First-principles data

DFT (r2SCAN) predicts that AlNbO₄ [P2/c] (remark: doubtful) has a mh* (harmonic average over directions) of 2.195 m_e.
PW91 predicts that AgInPt3O8 [R3m] has a mh* (harmonic average over directions) of 2.781 m_e.
DFT-PBEsol predicts that Ba₃AlAs₃ [Cmce] (+3% biaxial strain in the (001) plane) has a mh* (harmonic average over directions) of 0.967 m_e and an average in-plane normal stress (+ tensile, − compressive) of 2.176 GPa.
DFT-PBEsol predicts that Pb₂AsTaO₆ [Amm2] has a mh* (harmonic average over directions) of 0.340 m_e.
DFT-PBE predicts that Rb₂Sr₂Cl₃I₃ [Pmmm] has a mh* (harmonic average over directions) of 2.105 m_e.
PBEsol+D3 gives Al₄Se₃S [P3m1] a mh* (harmonic average over directions) of 0.411 m_e.
DFT (LDA) gives CdSnO₂ [P4/nmm] (on the lattice of MgSnO2) a mh* (harmonic average over directions) of 0.438 m_e.
DFT-PBEsol predicts that GaB₂N₂P [P3m1] (at 10 GPa) has a mh* (harmonic average over directions) of 0.370 m_e.
SCAN predicts that Se [P3₁21] has a mh* (harmonic average over directions) of 0.244 m_e. Experimentally, Se (P3121) has a hole mass of 1.4 m_e (trigonal, density-of-states).
DFT-PBEsol predicts that Mg₂Zn₃O₅ [Cm] has a mh* (harmonic average over directions) of 0.768 m_e.
DFT-PBE gives Rb2Se5 [P212121] a mh* (harmonic average over directions) of 1.482 m_e.
PBE+D3 gives In₂AlGaO₆ [R3] (-1% biaxial strain in the (0001) plane) a mh* (harmonic average over directions) of 1.633 m_e.